Ni substituting for Al at the coincidence interface of Al-terminated θ-CuAl2(001) with O-terminated α-quartz SiO2(0001) (one solute atom per 1.08 nm², matched at 3:5 surface cells, rotated by 15°, SiO2 strained by 3.5% and -0.4%) was studied in DFT (r2SCAN) (remark: not checked against measurements; an idealized interface, with no sites tried inside the SiO2; the partner has distorted; may depend strongly on the coverage; the conductor would break within itself first; the fracture surfaces are metastable; the bare oxygen-rich face may have a lower form), where its free-surface segregation energy from a substitutional site in bulk CuAl2 (negative if bound) (solute on the CuAl2 fracture surface) equals -0.42 eV.